[PBEsol+D3(BJ)] BaCd₂Cs₂Te₄(010) surface (C2/m), 9.4 Å film (remark: doubtful: it includes the strain energy of another functional's geometry): γ_surf = 0.59 J/m^2
[DFT-PBEsol] Hf₂InN (R-3m), As-for-N substitution, 1 in 7: D(E) averaged from about 0.4 eV below to about 0.4 eV above E_F = 0.385 states/eV per atom
[DFT-r2SCAN] RhSiTa (Pnma), Ag-for-Rh substitution, 25% Ag: D(E) averaged from about 0.4 eV below to about 0.4 eV above E_F = 0.425 states/eV per atom
[DFT-PBEsol] BaNi2Ga2 (I4/mmm): incompressibility = 66 GPa
[DFT-HSE06] BRh₃Zr (Pm-3m), Au-for-Rh substitution, 1 in 24 (remark: doubtful: it includes the strain energy of another functional's geometry): substitution energy E_sub = 3.20 eV
[DFT-PBEsol] K₂Mn₃S₄ (P2/c), neutral S vacancy (site 2 of 2), 36-atom cell (remark: not the ground state): net spin magnetisation per cell = 58 Bohr magnetons, largest atomic spin magnetic moment = 4.196 Bohr magnetons
[BEEF-vdW] MnCu2Ga (Fm-3m), (110) surface, 4.1 Å film (remark: doubtful): spin polarization near the Fermi level = -14.70 %
[SCAN+rVV10] BeCdSe₂(010) surface (Pmc2₁), 13.9 Å film: E_vac − E_CBM = 3.56 eV
[DFT-HSE06] orthorhombic CuLa₂O₄, In-for-Cu substitution, 1 in 4: D(E) averaged from about 0.4 eV below to about 0.4 eV above E_F = 0.060 states/eV per atom
[DFT-PBEsol] A15 Nb3Sn (Pm-3n), Pd substituting for Nb, 1 in 24: substitution energy E_sub = -0.72 eV
[DFT-r2SCAN] Al₅NiTi (P4/mmm), Pt-for-Ni substitution, 1 in 4: length of lattice vector a = 4.079 angstrom, unit cell dimension c = 6.523 angstrom, average distance from the impurity site to the 8 nearest atoms = 2.509 angstrom, change in cell volume per atom = 1.937 %
[MS-B86bl] SrAgO2 (P4/mmm), neutral O vacancy, 32-atom cell: D(E) averaged from about 0.4 eV below to about 0.4 eV above E_F = 0.148 states/eV per atom
[r²SCAN+D4] ordered Ga₀.₇₅Al₀.₂₅P₀.₅As₀.₅ (Pm), neutral Ga vacancy (site 1 of 3), 32-atom cell (remark: doubtful: the moment doesn't fit the electron count, so bands are partly filled on this k-mesh): net spin magnetisation per cell = 1.889 Bohr magnetons, largest atomic spin magnetic moment = 0.292 Bohr magnetons
[DFT-PBEsol] FeGeY(100) surface (I4/mmm), 4.0 Å film: net magnetic moment μ = 0.57 μB per atom
[PET-OMat-S (machine-learned potential)] VZn7 (Fm-3m), neutral Zn-on-V antisite, 32-atom cell, V-rich: E_f = 0.41 eV
[DFT-HSE06] ordered SnSi₁.₅Ge₁.₅C (I-4m2), In-for-Si substitution (next to 4 C), 1 in 15: substitution energy E_sub = -0.95 eV